First-principles data

1. the gas-phase protolysis InCl3 + (CH3)3CNH2 → In((CH3)3CNH)Cl2 + HCl: collision-limit rate theory on PBE0-D3(BJ)//ωB97X-D3(BJ) (remark: the same calculation in ωB97M-V missed its lab check on rates; no saddle was found, and the real rate may be far lower; the pair may be trapped as a complex) log10 of an upper limit on the rate constant (cm³ molecule⁻¹ s⁻¹) at 100 °C in the high-pressure limit -21.9, log10 of an upper limit on the rate constant (cm³ molecule⁻¹ s⁻¹) at 200 °C in the high-pressure limit -19.4, log10 of an upper limit on the rate constant (cm³ molecule⁻¹ s⁻¹) at 300 °C in the high-pressure limit -17.8, log10 of an upper limit on the rate constant (cm³ molecule⁻¹ s⁻¹) at 400 °C in the high-pressure limit -16.7
2. amorphous Ru₆₀Al₁₅N₂₅ (a-Ru₆₀Al₁₅N₂₅), melt-quenched, atoms at rest: LDA + Kubo-Greenwood on PBEsol geometries (remark: the same calculation in r2SCAN missed its lab check on glasses; its elements have begun to separate, so it may depend on the cell's size; a learned potential made the glass) residual resistivity 162 uOhm cm
3. α-cristobalite SiO2(101) with 4.9 single silanols per nm², band of the Si-O stretch of O bonded to Hf and Si (mixed with the Hf-O stretch of O bonded to Hf and Si; one mode per cell) at the reacting site after the step O-HfCl3* + O → O-HfOCl2* + Cl (earlier: HfCl4 binds at O-H and loses Cl as HCl), 1.6 nm² cell: rev-vdW-DF2 (remark: not checked against measurements; the product may have lower forms) IR intensity per cell with the field normal to the surface 170 km/mol
4. cubic Ni (Fm-3m), freestanding 0.87-nm-diameter nanowire oriented along the [110] direction, 14 atoms per repeat: PBEsol max. site magnetic moment 0.71 μ_B, minimum local magnetic moment (negative if antiparallel to the largest) 0.68 μ_B, net magnetic moment per 14-atom cell (sum of atomic moments) 9.68 μ_B
5. anatase cell of 16 TiO₂ units with 2 Y and 1 W occupying Ti positions, lowest arrangement found, stress-free: r2SCAN+rVV10 (remark: this method missed its lab check; the rutile cell can't hold a distortion that may lower it; these methods wrongly put other TiO2 phases below rutile) ΔE_tot w.r.t. the rutile-type phase 14.4 meV per formula unit
6. monoclinic ZnGaInO₄ (P2/m), indium-site tungsten adjacent to indium-site hafnium, with its cations ordered, on the In site with 6 O neighbours at a mean 2.19 Å and the In site with 6 O neighbours at a mean 2.19 Å, net spin 1 μB at charge +3 and 2 μB at charge +2, in a metastable form at charge +3: r²SCAN (remark: the pair isn't bound at some charges; from an extrapolated curve; such barriers missed their lab check, and real ones can be far lower) classical electron-capture energy barrier from the crossing of the configuration-coordinate curves, initial charge +3 0.06 eV, Marcus-theory energy barrier to electron capture, initial charge +3 0.06 eV, activation barrier for capture of a hole at charge +2, Marcus model 0.14 eV
7. gas-phase reaction Mo((CH3)3CN)2(N(CH3)2)2 + SiH3OH → Mo((CH3)3CN)2(N(CH3)2)(OSiH3) + HN(CH3)2, second reactant: a molecular model of a lone silanol, in its smallest model; surface modeled: silica: PW6B95-D3(BJ)//ωB97X-D3(BJ) (remark: not checked against measurements) enthalpy change of the reaction at 298 K -47.2 kJ mol⁻¹
8. stack of ZrO₂ (monoclinic, (010) orientation) between TiN(001) electrodes with its oxygen content raised by 5.5 atoms/nm², Ti atom (bonded to 5 N at 1.93 to 2.16 Å and 1 F at 2.45 Å; bonded to the added F; 2.2 Å into the electrode from the electrode's outer plane) at interstitial F (2.4 Å into the electrode from the electrode's outer plane) in a stack: r2SCAN ΔSCF (remark: atoms' shifts narrowly missed their lab check; one small model of the interface; includes a wider rearrangement of the stack; atoms move off their sites) ΔEB(Ti 2p) relative to the same atom in the defect-free system -0.22 eV
9. C_O + H near the interface of amorphous HfO₂ on amorphous InGaZnO₄, 3.1 Å into the amorphous InGaZnO4 from interface 1: HSE06 (remark: one site in one model; the passivant doesn't stay bonded at the defect; its depth differs with its charge; this method missed its lab check) 115In isotropic hyperfine interaction at the main spin-bearing atom, charge state +4 7804.9 MHz
10. alpha-Al₂O₃, interstitial hydrogen adjacent to oxygen-site fluorine, net spin 0 μB at charge +2 and 1 μB at charge +1, in a metastable form at charge +2: r2SCAN + one-dimensional multiphonon theory with HSE06 coupling (remark: one charge is never the lowest (negative U); the pair isn't bound at some charges; one vibration describes it poorly; from an extrapolated curve; other routes probably dominate; such values missed their lab check badly, and real capture can be far faster) direct multiphonon-emission cross section for conduction-band electron capture at 300 K, q = +2 6.5e-17 cm²
11. a-InGaO (In:Ga = 1:5), Ga atom (neighbours O at 1.82, 1.83 and 1.86 Å; H at 1.61 Å; nearest metal Ga at 3.02 Å; 1.61 Å from the defect) at an O vacancy holding one H (charge +1; as H on metal; the missing O was bonded to 1 In and 2 Ga; nearest metals Ga at 1.7 Å, In at 2.1 Å, Ga at 2.3 Å, Ga at 3.2 Å and Ga at 3.4 Å): LAK on r2SCAN geometries (remark: such values missed their lab check; a learned potential made the glass) ⁷¹Ga quadrupolar coupling constant C_Q -17.1 MHz, quadrupolar asymmetry 0.76
12. S_Si substitutional defect at the coincidence-site interface of tetragonal-phase MoSi₂(110) and Ta-terminated WC-structured TaN(0001), one solute atom per 0.71 nm², matched at 4:9 surface cells, rotated by 0.1°, TaN strained by 2.8% and 2.5%: r²SCAN (remark: not checked against measurements; an idealized interface, with no sites tried inside the TaN; the host has moments that may be an artifact; the conductor would break within itself first) free surface segregation energy, bulk MoSi₂ substitutional site → MoSi₂ fracture surface (negative when surface-bound) -2.59 eV